First-principles data

- a-HfO₂ with an OH site density of 6.7 sites/nm², reaction O-H* + SiCl4 → O-SiCl3* + HCl, lateral cell area 1.19 nm², under 10 Pa of gas: transition-state theory on optB88-vdW//r2SCAN+rVV10 (remark: r2SCAN+rVV10 missed its lab check on sticking probabilities; a lower path may exist; an adduct forms first, over the path's highest saddle; one patch of a glass that a learned potential made; the saddle may be that of another motion) Arrhenius activation energy of the surface reaction starting from the adsorbed state at 250 °C 0.61 eV, log10 of the first-order rate constant for reaction of the adsorbed species, in s⁻¹, at 250 °C 8.4, log10 of the backward rate constant (s⁻¹) at 250 °C 5.7, log10 of the reactive sticking probability at 250 °C -3.0
- (0001) face of ruthenium with atomic oxygen adsorbed in one of every four hcp hollows (2×2 periodicity), tricarbonyl(trimethylenemethane)ruthenium adsorbed on a full inhibitor layer of (dimethylamino)trimethylsilane (bound by SiMe3(NMe2) → SiC3H9* + C2H6N*; 1.1 per nm²), less one molecule per cell,, lateral cell area: 1.76 nm²: r2SCAN+rVV10 shortest adsorbate–surface C–Ru distance (C of the adsorbate, Ru of the surface) 2.20 angstrom, elevation of the precursor's Ru above the highest non-hydrogen atom of the undisturbed layer -1.3 angstrom, Bader charge of the adsorbate -0.99 e
- clean TiN(100) surface, MoO2Cl2 adsorbed on a full inhibitor layer of p-toluidine (bound by toluidine → C7H8N* + ½ H2; 5.6 per nm²), less one molecule per cell,, lateral cell area: 1.78 nm²: optB88-vdW//r2SCAN+rVV10 (remark: not checked against measurements; it binds more strongly between the inhibitors) ΔE_ads for the molecularly adsorbed state (negative = stable) -0.65 eV
- a-Al₂O₃ with an OH site density of 7.2 sites/nm², MoO2Cl2 adsorbed on a full inhibitor layer of (dimethylamino)dimethyl(octyl)silane (bound by SiMe2(nOct)(NMe2) + H* → SiC10H23* + C2H7N; 2.7 per nm²), lateral cell area 1.11 nm², under 10 Pa of gas: transition-state theory on optB88-vdW//r2SCAN+rVV10 (remark: not checked against measurements; one patch of a glass that a learned potential made; the slab has a lower form; with estimated vibrations) log10 θeq of the intact molecule at 400 °C, neglecting reactions -7.2
- clean Cu(110) surface, reaction [C4H9S]* + MoCl5 → Cl* + [C4H9S]MoCl4 at a full inhibitor layer of butanethiol (bound by BuSH → C4H9S* + ½ H2; 5.6 per nm²), less one molecule per cell,, lateral cell area 1.08 nm², under 10 Pa of gas: transition-state theory on optB88-vdW//r2SCAN+rVV10 (remark: not checked against measurements; from a constrained structure, not a true saddle; the adsorbed precursor is ionized, so this holds only at about one per cell; the top may be a constrained point on the way into the layer; with estimated vibrations) log10 of the first-order rate constant for reaction of the adsorbed species, in s⁻¹, at 400 °C 8.5
- wurtzite CoO(0001) with 5.7 bridging OH per nm² (a model of cobalt's native oxide), reaction [C4H9O3P]H* + MoCl5 → [C4H9O3P]MoCl4* + HCl at a full inhibitor layer of butylphosphonic acid (bound by BuPO3H2 → PC4H10O3* + H*; 2.8 per nm²), 1.40 nm² cell, gas at 10 Pa: transition-state theory on optB88-vdW//r2SCAN+rVV10 (remark: not checked against measurements; a chelated product may be lower; the separated products may be too high; this method nearly closes the oxide's gap; with estimated vibrations) EA (Arrhenius) for volatile product desorption at 400 °C 0.46 eV, decadic logarithm of the rate constant for release of the gaseous product from the surface in s⁻¹ at 400 °C 11.7
- amorphous MoO3 with 4.1 OH per nm² (a model of molybdenum's native oxide), H2O adsorbed on a full inhibitor layer of butylphosphonic acid (bound by BuPO3H2 + OH* → PC4H10O3* + H2O; 3.4 per nm²), 1.46 nm² cell: r2SCAN+rVV10 (remark: one patch of a glass that a learned potential made) shortest adsorbate–surface H–O distance (H of the adsorbate, O of the surface) 1.91 angstrom, Bader charge of the adsorbate 0.01 e
- amorphous SiO2 with 4.1 OH per nm², reaction AlHMe2 → AlC2H6* + H* (AlHMe2 = hydridodimethylaluminium) at a full inhibitor layer of (dimethylamino)trimethylsilane (bound by SiMe3(NMe2) + H* → SiC3H9* + C2H7N; 2.8 per nm²), 1.45 nm² cell, gas at 10 Pa: transition-state theory on rev-vdW-DF2//r2SCAN+rVV10 (remark: not checked against measurements; one patch of a glass that a learned potential made; the slab has a lower form; with estimated vibrations) log10(net TOF / s⁻¹) at 150 °C, without competing reactions -5.8, log10(net TOF / s⁻¹) at 250 °C, without competing reactions -5.2, log10(net TOF / s⁻¹) at 350 °C, without competing reactions -4.7
- β-Si3N4(0001) with 6.0 Cl and 6.0 NH per nm², reaction HfCl4 → HfCl4 (which only trades Cl with the surface, and is left with no bond to it), 1.50 nm² cell: r2SCAN+rVV10 transition-state Bader charge of the reacting Si atom 3.01 e, transition-state Bader charge of the reacting Hf atom 2.43 e
- Mo(110) with a (2×1) array of threefold-coordinated O adatoms at a coverage of 0.5 ML, tricarbonyl(trimethylenemethane)ruthenium adsorbed, lateral cell area: 1.12 nm²: RPBE//r2SCAN+rVV10 (remark: not checked against measurements; a lower, reacted state exists) ΔE_ads for the molecularly adsorbed state (negative = stable) 1.43 eV
- clean Rh(111) surface, reaction Ru(EtCp)2 → C14H17Ru* + H* (by C-H scission; Ru(EtCp)2 = bis(ethylcyclopentadienyl)ruthenium) at a full inhibitor layer of (dimethylamino)trimethylsilane (bound by SiMe3(NMe2) → SiC5H14N* + ½ H2; 2.0 per nm²), less one molecule per cell,, lateral cell area: 0.99 nm²: r2SCAN+rVV10 (remark: r2SCAN+rVV10's magnetism here may be an artefact) transition-state Bader charge of the reacting Rh atom 0.06 e, transition-state Bader charge of the reacting C atom -0.18 e, transition-state Bader charge of the reacting H atom 0.03 e
- clean W(110) surface, reaction AlEt3 → C6H14Al* + H* (by C-H scission; AlEt3 = triethylaluminium) at a full inhibitor layer of butanethiol (bound by BuSH → C4H9S* + ½ H2; 6.1 per nm²), less one molecule per cell,, lateral cell area 1.48 nm², under 10 Pa of gas: transition-state theory on rev-vdW-DF2//r2SCAN+rVV10 (remark: not checked against measurements; from a constrained structure, not a true saddle; the inhibitors move aside, over an unknown barrier; the reference layer relaxed to a lower form; the top may be a constrained point on the way into the layer; with estimated vibrations) log10 of the backward rate constant (s⁻¹) at 250 °C 1.3, log10 of the reactive sticking probability at 250 °C -15.5